Calculated properties

1. tetragonal BiIrO6Rh in P42nm: r2SCAN mean net atomic charge of Bi from Bader analysis 2.36 e, mean net atomic charge of Rh from Bader analysis 1.56 e, mean net atomic charge of Ir from Bader analysis 1.95 e, mean net atomic charge of O from Bader analysis -0.98 e
2. cubic MoVW2 in Fm-3m: r2SCAN mean net atomic charge of V from Bader analysis 0.82 e, mean net atomic charge of W from Bader analysis -0.38 e, mean net atomic charge of Mo from Bader analysis -0.06 e
3. chalcocyanite (CuO4S): r2SCAN mean net atomic charge of Cu from Bader analysis 1.36 e, mean net atomic charge of S from Bader analysis 4.08 e, mean net atomic charge of O from Bader analysis -1.36 e
4. CuAl(SO4)2 in C2/m: r2SCAN mean net atomic charge of Cu from Bader analysis 0.79 e, mean net atomic charge of Al from Bader analysis 2.64 e, mean net atomic charge of S from Bader analysis 4.16 e, mean net atomic charge of O from Bader analysis -1.47 e
5. rhombohedral Co3Cu2PdSe8 in R3m: r2SCAN mean net atomic charge of Cu from Bader analysis 0.49 e, mean net atomic charge of Co from Bader analysis 0.57 e, mean net atomic charge of Pd from Bader analysis 0.13 e, mean net atomic charge of Se from Bader analysis -0.35 e
6. Fe3OF5 in P21: r²SCAN+U mean net atomic charge of Fe from Bader analysis 1.73 e, mean net atomic charge of O from Bader analysis -1.21 e, mean net atomic charge of F from Bader analysis -0.80 e
7. hexagonal Al3C3Ti in P63/mmc: r2SCAN mean net atomic charge of Ti from Bader analysis 1.70 e, mean net atomic charge of Al from Bader analysis 2.38 e, mean net atomic charge of C from Bader analysis -2.95 e
8. Ba3Cr2TaO9 in Ama2: r²SCAN+U mean net atomic charge of Ba from Bader analysis 1.60 e, mean net atomic charge of Cr from Bader analysis 1.94 e, mean net atomic charge of Ta from Bader analysis 2.96 e, mean net atomic charge of O from Bader analysis -1.29 e
9. triclinic CoS4Tl in P-1: r²SCAN+rVV10 mean net atomic charge of Tl from Bader analysis 0.61 e, mean net atomic charge of Co from Bader analysis 0.73 e, mean net atomic charge of S from Bader analysis -0.34 e
10. monoclinic Mn2O8Te3 in C2/c: r²SCAN+U mean net atomic charge of Mn from Bader analysis 1.58 e, mean net atomic charge of Te from Bader analysis 2.35 e, mean net atomic charge of O from Bader analysis -1.28 e
11. orthorhombic BiO2 in Pnna: r2SCAN mean net atomic charge of Bi from Bader analysis 2.32 e, mean net atomic charge of O from Bader analysis -1.16 e
12. monoclinic InTa4 in C2/m: r2SCAN mean net atomic charge of Ta from Bader analysis 0.11 e, mean net atomic charge of In from Bader analysis -0.45 e
13. orthorhombic BaCaSb2Zn in Cmc21: r²SCAN+rVV10 mean net atomic charge of Ba from Bader analysis 1.31 e, mean net atomic charge of Ca from Bader analysis 1.38 e, mean net atomic charge of Zn from Bader analysis 0.17 e, mean net atomic charge of Sb from Bader analysis -1.43 e
14. tetragonal Al7Ba2Sn in P-4m2: r2SCAN mean net atomic charge of Ba from Bader analysis 1.18 e, mean net atomic charge of Al from Bader analysis -0.16 e, mean net atomic charge of Sn from Bader analysis -1.23 e
15. orthorhombic AgPtSn2Sr2 in Pmc21: r2SCAN mean net atomic charge of Sr from Bader analysis 1.37 e, mean net atomic charge of Pt from Bader analysis -1.45 e, mean net atomic charge of Ag from Bader analysis -0.77 e, mean net atomic charge of Sn from Bader analysis -0.26 e
16. tetragonal GaMg5Pd4 in P4/mmm: r2SCAN mean net atomic charge of Mg from Bader analysis 1.58 e, mean net atomic charge of Pd from Bader analysis -1.66 e, mean net atomic charge of Ga from Bader analysis -1.26 e